formula	system	theory	remark	result
amorphous SiO2 with 4.1 OH per nm²	reaction [C2H3O2]* + AlMe2(OiPr) → Me* + [C2H3O2]AlMe(OiPr) (AlMe2(OiPr) = isopropoxodimethylaluminium) at a full inhibitor layer of acetic acid (bound by AcOH + OH* → C2H3O2* + H2O; 3.4 per nm²), 1.45 nm² cell, gas at 10 Pa	transition-state theory on HSE06-D3(BJ)//r2SCAN+rVV10	not checked against measurements; an unconfirmed saddle; one patch of a glass that a learned potential made; the slab has a lower form; with estimated vibrations	lg(k/s⁻¹) for the reaction starting from the adsorbed state, 250 °C -4.0
amorphous Si$_{3}$N$_{4}$ with 4.3×10¹⁴ cm⁻² NH$_{2}$ and 4.3×10¹⁴ cm⁻² NH	reaction N-H* + Hf(NO3)4 → N-Hf(NO3)3* + HNO3 at a full inhibitor layer of acetylacetone (enol) (bound by Hacac + NH2* → C5H7O2* + NH3; 3.4 per nm²), 1.16 nm² supercell, gas pressure 10 Pa	transition-state theory on ωB97M-V//r2SCAN+rVV10	not checked against measurements; from a constrained structure, not a true saddle; its edge-sharing tetrahedra may be unusually reactive; one patch of a glass that a learned potential made; the slab has a lower form; with estimated vibrations	lg(k/s⁻¹) for the reaction starting from the adsorbed state, 250 °C -34.7
clean (0001) facet of Ru	reaction [C3H7O]* + Ru(EtCp)2 → EtCp* + [C3H7O]Ru(EtCp) (Ru(EtCp)2 = bis(ethylcyclopentadienyl)ruthenium) at a full inhibitor layer of isopropanol (bound by iPrOH → C3H7O* + ½ H2; 3.8 per nm²), 1.57 nm² supercell, gas pressure 10 Pa	transition-state theory on optB88-vdW//r2SCAN+rVV10	not checked against measurements; from a constrained structure, not a true saddle; the products lie above the transition state; the top may be a constrained point on the way into the layer; with estimated vibrations	lg(k/s⁻¹) for the reaction starting from the adsorbed state, 250 °C -6.5
amorphous HfO$_{2}$ surface bearing 6.7 OH groups per nm²	reaction O-H* + Mo(C6H6)2 → O-Mo(C6H6)(C6H6·H)*, 1.19 nm² supercell, gas pressure 10 Pa	transition-state theory on HSE06-D3(BJ)//r2SCAN+rVV10	r2SCAN+rVV10 missed its lab check on sticking probabilities; a lower path may exist; one patch of a glass that a learned potential made; with estimated vibrations	lg(k/s⁻¹) for the reaction starting from the adsorbed state, 250 °C -5.8
clean (111) facet of Cu	reaction Hf(NMe2)4 → Hf(NMe2)3* + NMe2* (Hf(NMe2)4 = tetrakis(dimethylamido)hafnium) at a full inhibitor layer of acetic acid (bound by AcOH → C2H3O2* + ½ H2; 6.7 per nm²), less one molecule per cell,, 1.48 nm² supercell, gas pressure 10 Pa	transition-state theory on rev-vdW-DF2//r2SCAN+rVV10	not checked against measurements; the inhibitors move aside, over an unknown barrier; with estimated vibrations	lg(k/s⁻¹) for the reaction starting from the adsorbed state, 250 °C 1.5
amorphous Al$_{2}$O$_{3}$ surface bearing 7.2 OH groups per nm²	reaction O-[C3H7Cl2Si]* + MoCl5 → O-MoCl4* + [C3H7Cl2Si]Cl at a full inhibitor layer of trichloro(propyl)silane (bound by Si(nPr)Cl3 + H* → SiC3H7Cl2* + HCl; 2.7 per nm²), 1.11 nm² supercell, gas pressure 10 Pa	transition-state theory on HSE06-D3(BJ)//r2SCAN+rVV10	not checked against measurements; one patch of a glass that a learned potential made; the slab has a lower form; with estimated vibrations	lg(k/s⁻¹) for the reaction starting from the adsorbed state, 400 °C -1.4
bare W(110)	reaction TaCl5 → TaCl4* + Cl* at a full inhibitor layer of butanethiol (bound by BuSH → C4H9* + S* + ½ H2; 2.7 per nm²), 1.48 nm² cell, gas at 10 Pa	transition-state theory on optB88-vdW//r2SCAN+rVV10	not checked against measurements; from a constrained structure, not a true saddle; the inhibitors move aside, over an unknown barrier; the top may be a constrained point on the way into the layer; with estimated vibrations	lg(k/s⁻¹) for the reaction starting from the adsorbed state, 400 °C 8.4
amorphous TiO$_{2}$ surface bearing 4.1 OH groups per nm²	reaction MoOF4 → MoOF3* + F*, 1.46 nm² supercell, gas pressure 10 Pa	transition-state theory on ωB97M-V//r2SCAN+rVV10	r2SCAN+rVV10 missed its lab check on sticking probabilities; a lower path may exist; one patch of a glass that a learned potential made; with estimated vibrations	lg(k/s⁻¹) for the reaction starting from the adsorbed state, 250 °C 6.2
amorphous Ta$_{2}$O$_{5}$ surface bearing 4.7 OH groups per nm²	reaction O-H* + MoO2Cl2 → O-MoOCl2(OH)* at a full inhibitor layer of ethanol (bound by EtOH + OH* → C2H5O* + H2O; 4.7 per nm²), less one molecule per cell,, 1.27 nm² supercell, gas pressure 10 Pa	transition-state theory on rev-vdW-DF2//r2SCAN+rVV10	not checked against measurements; one patch of a glass that a learned potential made; the slab has a lower form; with estimated vibrations	lg(k/s⁻¹) for the reaction starting from the adsorbed state, 400 °C 9.0
Si0.5Ge0.5(100), with OH on each dimer's Si and H on its Ge, on alternate sides of the row	reaction Ge-H* + aniline → Ge-NHPh* + H2, 1.22 nm² cell, gas at 10 Pa	transition-state theory on HSE06-D3(BJ)//r2SCAN+rVV10	r2SCAN+rVV10 missed its lab check on sticking probabilities; one random arrangement of the alloy; with estimated vibrations	lg(k/s⁻¹) for the reaction starting from the adsorbed state, 250 °C -4.3
clean (110) facet of Mo	reaction phenol → C6H5O* + H* (by C-H scission), 1.12 nm² supercell, gas pressure 10 Pa	transition-state theory on optB88-vdW//r2SCAN+rVV10	r2SCAN+rVV10 missed its lab check on sticking probabilities; with estimated vibrations	lg(k/s⁻¹) for the reaction starting from the adsorbed state, 250 °C 5.4
hydroxylated monoclinic ZrO2(-111), with 4.5 bridging OH per nm²	reaction butanal → butanal* (bound by its C and its O), 1.33 nm² cell, gas at 10 Pa	transition-state theory on optB88-vdW//r2SCAN+rVV10	r2SCAN+rVV10 missed its lab check on sticking probabilities; includes a rearrangement of the surface; with estimated vibrations	lg(k/s⁻¹) for the reaction starting from the adsorbed state, 250 °C 10.9
TiN (100), bare	reaction [C5H4N]* + Mo(NtBu)2(NMe2)2 → NMe2* + [C5H4N]Mo(NtBu)2(NMe2)* (Mo(NtBu)2(NMe2)2 = bis(tert-butylimido)bis(dimethylamido)molybdenum) at a full inhibitor layer of pyridine (bound by pyridine → C5H4N* + ½ H2; 4.5 per nm²), less one molecule per cell,, 1.78 nm² supercell, gas pressure 10 Pa	transition-state theory on optB88-vdW//r2SCAN+rVV10	not checked against measurements; from a constrained structure, not a true saddle; with estimated vibrations	lg(k/s⁻¹) for the reaction starting from the adsorbed state, 250 °C -30.5
wz-CoO(0001) with 5.7 bridging OH nm⁻², as a model of the native oxide on cobalt	reaction MoCl5 → MoCl4* + Cl* at a full inhibitor layer of acetic acid (bound by AcOH + OH* → C2H3O2* + H2O; 5.7 per nm²), 1.40 nm² supercell, gas pressure 10 Pa	transition-state theory on rev-vdW-DF2//r2SCAN+rVV10	not checked against measurements; a higher saddle may lie on the way; from a constrained structure, not a true saddle; its electronic state is in doubt; the adsorbed precursor is ionized, so this holds only at about one per cell; the constraint may raise the top; this method nearly closes the oxide's gap; with estimated vibrations	lg(k/s⁻¹) for the reaction starting from the adsorbed state, 400 °C -9.6
OH-terminated a-WO$_{3}$ (4.1 OH/nm²) as a model for tungsten native oxide	reaction O-[C4H13NSi]* + MoO2Cl2 → O-MoOCl2(O[C4H13NSi])* at a full inhibitor layer of bis(dimethylamino)dimethylsilane (bound by SiMe2(NMe2)2 + 2 H* → SiC4H13N* + C2H7N; 2.0 per nm²), less one molecule per cell,, 1.46 nm² supercell, gas pressure 10 Pa	transition-state theory on HSE06-D3(BJ)//r2SCAN+rVV10	not checked against measurements; one patch of a glass that a learned potential made; with estimated vibrations	lg(k/s⁻¹) for the reaction starting from the adsorbed state, 400 °C -0.7